Computed values

Compound, System, Method, Remark, Result
6-layer stack of BN in Ab Ca Bc Ca Ab Bc stacking, "site order: bottom to top, uppercase = anion", DFT (LDA), not checked against measurements, average electrostatic potential at the atoms of layer 2 relative to those of layer 1 (layers numbered from the bottom) -131.3 mV; average electrostatic potential at the atoms of layer 3 relative to those of layer 2 (layers numbered from the bottom) -142.7 mV; average electrostatic potential at the atoms of layer 4 relative to those of layer 3 (layers numbered from the bottom) 142.7 mV; average electrostatic potential at the atoms of layer 5 relative to those of layer 4 (layers numbered from the bottom) 147.6 mV; average electrostatic potential at the atoms of layer 6 relative to those of layer 5 (layers numbered from the bottom) 131.3 mV
"GaSe multilayer of 4 layers with stacking sequence AbbA, CaaC, AccA, CaaC", "site order: bottom to top, uppercase = anion", rev-vdW-DF2 with spin-orbit coupling, not checked against measurements, average electrostatic potential at the atoms of layer 2 relative to those of layer 1 (layers numbered from the bottom) 37.4 mV; average electrostatic potential at the atoms of layer 3 relative to those of layer 2 (layers numbered from the bottom) -1.7 mV; average electrostatic potential at the atoms of layer 4 relative to those of layer 3 (layers numbered from the bottom) -12.1 mV